* magnesium cobalt vanadium oxide (Mg$_6$CoVO$_8$) (P4/mmm): r²SCAN+U net spin moment 0.00 μ_B/atom